Calculated properties

Zn4AuAg (C2/m)
functional: r2SCAN
formation energy from the elements: -0.07 eV/atom

Cr4PbS8 (C2/m)
functional: r2SCAN
formation energy from the elements: -0.86 eV/atom

In3AgPd2La3 (P-62m)
functional: r2SCAN
formation energy from the elements: -0.78 eV/atom

SnGa2La6 (Immm)
functional: r2SCAN
formation energy from the elements: -0.54 eV/atom

BiSn2Au (R3m)
functional: r2SCAN+rVV10
formation energy from the elements: 0.02 eV/atom

RuCoCe2 (Pmmn)
functional: r2SCAN
formation energy from the elements: -0.35 eV/atom

SnFeSc2Si (C2/m)
functional: r2SCAN
formation energy from the elements: -0.60 eV/atom

AuRb5Sb2 (R-3m)
functional: r2SCAN+rVV10
formation energy from the elements: -0.57 eV/atom

Fe12Sc2P7 (Pm)
functional: r2SCAN
formation energy from the elements: -0.56 eV/atom

BaCd2P2O8 (R-3)
functional: r2SCAN
formation energy from the elements: -2.40 eV/atom

InZn3Ca2 (Fmmm)
functional: r2SCAN
formation energy from the elements: -0.36 eV/atom

GaAu6Mg5 (Immm)
functional: r2SCAN
formation energy from the elements: -0.53 eV/atom

Ga9Pt2Tb3 (Immm)
functional: r2SCAN
formation energy from the elements: -0.78 eV/atom

Ag(C4H4N2)(NO2) (C2/c)
functional: r2SCAN+rVV10
formation energy from the elements: -0.03 eV/atom

Au6Ca2Si (Fm-3m)
functional: r2SCAN
formation energy from the elements: -0.54 eV/atom

Rb7O2Cl3 (I4/mmm)
functional: r2SCAN+rVV10
formation energy from the elements: -1.66 eV/atom

InRhSc (Cmcm)
functional: r2SCAN
formation energy from the elements: -0.76 eV/atom

β-In2CdSe4 (I-4)
functional: r2SCAN+rVV10
formation energy from the elements: -0.71 eV/atom

La3SeS3 (R-3)
functional: r2SCAN+rVV10
formation energy from the elements: -2.41 eV/atom

Ca3AsP (P21/c)
functional: r2SCAN+rVV10
formation energy from the elements: -1.32 eV/atom

Mn6Zr3P5 (Pmmn)
functional: r2SCAN
formation energy from the elements: -0.85 eV/atom

Cs2LaNpSe4 (P-3m1)
functional: r2SCAN+rVV10
formation energy from the elements: -1.95 eV/atom

TcK4O4 (C2/m)
functional: r2SCAN
formation energy from the elements: -1.54 eV/atom

TiEu2F8 (C2/m)
functional: r2SCAN
formation energy from the elements: -4.02 eV/atom